First-principles data

HCOOH* dissociation into CHOH* + O* on the Ir(111) surface at an acac coverage of 1.9 nm⁻², 1.61 nm² cell, acac: acetylacetonate; optB88-vdW//rev-vdW-DF2 (remark: the same calculation in rev-vdW-DF2 missed its lab check on clean surfaces' barriers; the clean surface's cell may differ in width); ΔΔE_TS (covered − clean, each vs. gas phase): -0.04 eV
the reaction CH3CH2I* → CH3CHI* + H* on Mo(110) precovered with 8.9 Cl per nm², 1.12 nm² cell; RPBE//rev-vdW-DF2 (remark: the layer rearranges into a higher form than its reference, and a lower one may exist; the clean surface's value is doubtful; it binds differently on the clean surface); ΔΔE_TS (covered − clean, each vs. gas phase): 3.09 eV
the reaction Si2Cl6* → 2 SiCl3* on Co/Si-terminated CoSi(100) precovered with 6.8 Cl per nm², 1.17 nm² cell; rev-vdW-DF2 (remark: this method missed its lab check on clean surfaces' barriers; the layer rearranges into a higher form than its reference, and a lower one may exist; only an estimate, as no saddle converged; it binds differently on the clean surface); ΔΔE_TS (covered − clean, each vs. gas phase): 4.57 eV
CH3CH(CH3)OH(ad) → CH3C(CH3)OH(ad) + H(ad) on Cp/Rh(111) (Cp precoverage 1.9 × 10¹⁴ cm⁻²), 1.57 nm² cell; rev-vdW-DF2 (remark: this method missed its lab check on clean surfaces' barriers; the clean surface's cell may differ in width); ΔΔE_TS (covered − clean, each vs. gas phase): 0.13 eV
the reaction Ru(CH3)Cp(CO)2* + H* → RuCp(CO)2* + CH4* on Ru(0001) precovered with 10.1 H per nm², 1.59 nm² cell; RPBE//rev-vdW-DF2 (remark: the search may have missed a lower arrangement of the layer; the clean surface's value is doubtful; the clean surface's cell may differ in width); ΔΔE_TS (covered − clean, each vs. gas phase): 0.37 eV
the reaction Al(CH3)2Cl* → Al(CH3)2* + Cl* on Al-terminated θ-CuAl2(001) precovered with 3.8 (Cp) per nm², 1.83 nm² cell; optB88-vdW//rev-vdW-DF2 (remark: the same calculation in rev-vdW-DF2 missed its lab check on clean surfaces' barriers; the barrier may be far too high, as the path may not begin at the reactant's lowest pose; the surface itself rearranges; the layer rearranges into a higher form than its reference, and a lower one may exist; the search may have missed a lower arrangement of the layer; only an estimate, as no saddle converged; it binds differently on the clean surface; the clean surface's cell may differ in width); ΔΔE_TS (covered − clean, each vs. gas phase): 1.16 eV
reaction Ni(iPr-amd)2* → Ni(iPr-amd)* + iPr-amd* on Ni/Si-terminated NiSi(111) precovered with 3.9 Cl per nm², 1.54 nm² cell, iPr-amd: N,N'-diisopropylacetamidinate; RPBE//rev-vdW-DF2 (remark: the saddle has no imaginary mode on a rigid slab; the layer rearranges into a higher form than its reference, and a lower one may exist; the search may have missed a lower arrangement of the layer; the clean surface was searched harder than the layer; it binds differently on the clean surface; the clean surface's value is doubtful); ΔΔE_TS (covered − clean, each vs. gas phase): 2.21 eV
reaction Pt(CH3)3(Cp)* → Pt(CH3)2(Cp)* + CH3* on Si-terminated PtSi(011) (axes b < a < c) precovered with 5.7 I per nm², 1.58 nm² cell; RPBE//rev-vdW-DF2 (remark: the surface itself rearranges; it binds differently on the clean surface); ΔΔE_TS (covered − clean, each vs. gas phase): 1.82 eV
the reaction Ru(C6H6)(chd)* → Ru(cyclo[CH2CHCHCHCHCH])(C6H6)* + H* on Al-terminated RuAl(100) precovered with 16.1 H per nm², 1.61 nm² cell, chd: 1,3-cyclohexadiene; r2SCAN+rVV10//rev-vdW-DF2 (remark: the same calculation in rev-vdW-DF2 missed its lab check on clean surfaces' barriers; DFT didn't follow the whole path; it binds differently on the clean surface); ΔΔE_TS (covered − clean, each vs. gas phase): -0.16 eV
the reaction Ru(chd)(CO)3* → Ru(chd)(CO)2* + CO* on Ru/Si-terminated CsCl-type RuSi(110) precovered with 12.9 Si per nm², 1.7 nm² cell, chd: 1,3-cyclohexadiene; r2SCAN+rVV10//rev-vdW-DF2 (remark: the same calculation in rev-vdW-DF2 missed its lab check on clean surfaces' barriers; the clean surface was searched harder than the layer; it binds differently on the clean surface); ΔΔE_TS (covered − clean, each vs. gas phase): 1.75 eV
the reaction Ti(N(CH3)2)3(Cp)* → Ti(N(CH3)2)2(Cp)* + N(CH3)2* on Si-terminated C54-TiSi2(111) precovered with 3.3 N(CH3)2 per nm², 1.82 nm² cell; rev-vdW-DF2 (remark: this method missed its lab check on clean surfaces' barriers; it binds differently on the clean surface); ΔΔE_TS (covered − clean, each vs. gas phase): 1.71 eV